DFT results

Q: What does DFT (r2SCAN) give for a (0001) slab of Al2Mo3N6 (No. 182)?
A: The surface energy is 2.73 J/m2.

Task: estimate the DFT (r2SCAN) result for a (01-15) slab of ScV2C2 (No. 166).
Answer: surface energy 1.90 J/m2

Task: estimate the r2SCAN+rVV10 result for the (112) surface of InAlTe2 (C2/c) (remark: perhaps lowered by a distortion).
Answer: surface energy 0.30 J/m2

Task: estimate the DFT (r2SCAN) result for a (112) slab of TbNiRhAs2 (No. 129) (without spin polarization).
Answer: surface energy 1.00 J/m2

Q: What does DFT (r2SCAN) give for a (100) slab of Sr2TiGeO6 (No. 123)?
A: The surface energy is 1.23 J/m2.

Task: estimate the r2SCAN+rVV10 result for a (112) slab of MgBeF4 (No. 63).
Answer: surface energy 0.65 J/m2

Task: estimate the DFT (r2SCAN) result for a (010) slab of Ca2GaAlO5 (No. 46).
Answer: surface energy 1.49 J/m2

Q: What does DFT (r2SCAN) give for a (01-12) slab of Al3V3O8 (No. 160) (remark: may be polar)?
A: The surface energy is 1.88 J/m2.

Task: estimate the DFT (r2SCAN) result for a (10-11) slab of LaHfSbO6 (No. 149).
Answer: surface energy 1.06 J/m2

Task: estimate the DFT (r2SCAN) result for a (201) slab of Ni3B (No. 62) (without spin polarization).
Answer: surface energy 2.58 J/m2

Task: estimate the DFT (r2SCAN) result for a (121) slab of orthorhombic antiperovskite Ca3PN.
Answer: surface energy 0.91 J/m2

Task: estimate the DFT (r2SCAN) result for a (011) slab of NaLaTi2O6 (No. 31).
Answer: surface energy 1.21 J/m2

Task: estimate the DFT (r2SCAN) result for the (010) surface of WBAs (Cmcm).
Answer: surface energy 0.11 J/m2

Q: What does DFT (r2SCAN) give for a (01-12) slab of Al3As5O12 (No. 146) (remark: perhaps lowered by a distortion)?
A: The surface energy is 0.51 J/m2.

Task: estimate the DFT (r2SCAN) result for a (0001) slab of 3R-AgRhO2 (remark: may be polar).
Answer: surface energy 1.15 J/m2

Task: estimate the DFT (r2SCAN) result for a (021) slab of Er2Pt9Ga3 (No. 15).
Answer: surface energy 1.67 J/m2